First-principles data

compound; symmetry; system; theory; remark; result; experimental value
orthorhombic HfTi3Ni2Si4; Amm2; -; r2SCAN; -; "polycrystalline shear wave velocity 4.094 km s⁻¹; elastic-constant Debye temperature T_D 558.1 K"; -
triclinic AuInTe4; P-1; -; r2SCAN; -; bulk modulus B 29 GPa; -
Mg6IrBi2; P31m; neutral Bi-on-Mg antisite (9-fold site), 27-atom cell; r2SCAN; -; D(E) averaged from about 0.4 eV below to about 0.4 eV above E_F 0.263 states/eV per atom; -
TaTe3; P21/m; sheet, 2 layers; PET-MAD-S 1.6+D3(BJ) (machine-learned potential); -; cleavage energy E_cl 0.42 J m-2; -
(101)-oriented tetragonal Hf3Si2 surface; P4/mbm; 6.4 Å film; r2SCAN; -; work function Φ 3.71 eV; -
tetragonal Ir3Si; I4/mcm; -; r2SCAN; -; "a-axis lattice constant 5.244 Å; lattice constant c 7.979 Å"; a = 5.222, c = 7.954 Å (U3Si type)
orthorhombic V3SiC; Cmcm; P_C, 1 in 6; MS-B86bl; -; D(E) averaged from about 0.4 eV below to about 0.4 eV above E_F 0.628 states/eV per atom; -
AgBS2; -; (100) film, about 13 Å thick (on the ordered crystal's own axes); PBEsol; -; theoretical bandgap 1.43 eV; -
Hf2Ti2Se7Te; -; 2D slab; r2SCAN+SOC; -; D(E) averaged from about 0.4 eV below to about 0.4 eV above E_F 0.292 states/eV per atom; -
trigonal Pt2Al3; P-3m1; W_Al (11-fold site), 1 in 27; LDA; doubtful: it includes the strain energy of another functional's geometry; energy of substitution 3.49 eV; -
hexagonal Sc3RuCoGa4; P-6; -; r2SCAN; -; "a-axis lattice constant 7.228 Å; lattice constant c 3.249 Å; density ρ 6.482 g cm⁻³; average distance from each atom to its closest neighbor 2.612 Å; average distance d_avg from Ga to the 4 nearest atoms 2.631 Å"; -
tetragonal LiBaBi; P4/nmm; V_Li⁰, 24-atom cell; AM05; -; "theoretical widest DOS gap near the Fermi level E_F 0.250 eV; theoretical HOMO-LUMO gap 0.000 eV"; -
CdSnZn2Te4; C2/m; (100) surface, 6.8 Å film; HSE06; doubtful: it includes the strain energy of another functional's geometry; γ_surf 0.24 J m-2; -
(001)-oriented orthorhombic WIrCo2 surface; Cmcm; 8.3 Å film; HSE06; doubtful; work function Φ 4.92 eV; -
rhombohedral NbMo7; R-3m; Ta_Nb, 1 in 4; PBEsol; -; D(E) averaged from about 0.4 eV below to about 0.4 eV above E_F 0.550 states/eV per atom; -
monoclinic Hf2ZrTaS8; P2/m; -; HISS; -; D(E) averaged from about 0.4 eV below to about 0.4 eV above E_F 0.190 states/eV per atom; -
monoclinic In6Ga2TeSe7; Cm; 2D slab, 1 layer; r2SCAN+D3(BJ); -; cleavage energy E_cl 0.26 J m-2; -
monoclinic Sr6N2OF3; C2/m; V_F⁰ (site 1 of 2), 36-atom cell, from the pure elements; HSE06; doubtful: it includes the strain energy of another functional's geometry; defect formation energy 5.27 eV; -
(010)-oriented orthorhombic Co6GaAl5 surface; Cmmm; 6.0 Å film; r2SCAN; -; D(E) averaged from about 0.2 eV below to about 0.2 eV above E_F 0.777 states/eV per atom; -
YLuO3; Cm; Zr substituting for Lu (site 2 of 3), 1 in 6; r2SCAN; -; energy of substitution 2.08 eV; -
La4AsTe3; R-3m; neutral Te vacancy (site 2 of 2), 32-atom cell, from the pure elements; r2SCAN; -; defect formation energy 4.41 eV; -
rhombohedral MgPb4S2Se3; R3m; -; PBEsol; -; lowest zone-centre optic mode frequency (negative when imaginary) 34.31 cm-1; -
triclinic Cu2Mn2Ga2Se5S; P1; -; PBEsol; not the ground state; ΔH_f -0.41 eV per atom; -
orthorhombic Pt3AgCu2Al2; Pmmm; Al_Cu⁰, 32-atom cell, from the pure elements; MACE-MPA-0 (machine-learned potential); -; defect formation energy -1.11 eV; -
trigonal PtCuAl; P-3m1; Ni_Pt, 1 in 12; r2SCAN; -; D(E) averaged from about 0.4 eV below to about 0.4 eV above E_F 0.336 states/eV per atom; -
Co2Pd3Ni3; Cm; neutral Ni-on-Pd antisite (next to 4 Co, 5 Ni and 3 Pd), 24-atom cell; r2SCAN; -; "D(E) averaged from about 0.4 eV below to about 0.4 eV above E_F 1.022 states/eV per atom; spin polarisation of the electronic states near the Fermi level -71.59 %; total magnetization of the cell 22.07 μ_B; max. atomic spin moment m_s 2.137 μ_B"; -
orthorhombic YTeBr; Pmmn; -; HSE06+D3; -; theoretical bandgap 2.06 eV; -
Mg2TaN3; -; (100) film, about 10 Å thick ({11-20} on the underlying hexagonal axes), with Zn for the outermost Mg; vdW-DF; -; CBM depth below vacuum 3.34 eV; -
tetragonal Ca2Ir4ZnP3; P-4m2; -; rev-vdW-DF2; -; D(E) averaged from about 0.4 eV below to about 0.4 eV above E_F 0.395 states/eV per atom; -
La2PdAu3Ge4; P4mm; Pt substituting for Au (5-fold site), 1 in 12; PBEsol; -; D(E) averaged from about 0.4 eV below to about 0.4 eV above E_F 0.386 states/eV per atom; -
tetragonal MgIrGe; P4/nmm; Cu_Ir, 1 in 8; HSE03; -; D(E) averaged from about 0.4 eV below to about 0.4 eV above E_F 0.359 states/eV per atom; -
monoclinic HgZnSTe; P2; As_Te (next to 1 Hg and 3 Zn), 1 in 6; r2SCAN+D3(BJ)+SOC; doubtful: it includes the strain energy of another functional's geometry; energy of substitution 1.07 eV; -